Simulation summary

Task: estimate the ωB97X-D3(BJ) result for the gas-phase SnCl2 + Al(C2H5)3 ligand-exchange product complex before dissociation into Sn(C2H5)Cl and Al(C2H5)2Cl (spin singlet).
Answer: Sn-Cl distance (bond that the reaction breaks) 2.61 Å, Sn-Cl Mayer bond order (bond that the reaction breaks) 0.50, Al-C distance (bond that the reaction breaks) 3.92 Å, Al-C Mayer bond order (bond that the reaction breaks) 0.00, Sn-C distance (bond that the reaction forms) 2.17 Å and Sn-C Mayer bond order (bond that the reaction forms) 1.02